First-principles data

At the PW91 level, PbCdS₂ (No. 160) shows an average electron effective mass of 0.73 m_0.
At the DFT (PBEsol) level, InAlO₃ (No. 146) (remark: doubtful: it includes the strain energy of another functional's geometry) shows a formation enthalpy of -2.28 eV per atom.
According to DFT-LDA, GeSe (No. 194) has a longitudinal acoustic velocity (polycrystalline average) of 4.400 km/s, an isotropic aggregate V_S of 2.469 km/s and a Debye temperature from elastic constants of 294.3 K.
At the WC level, InGaY2N4 (P-42m) shows a calculated VBM–CBM gap of 0.44 eV.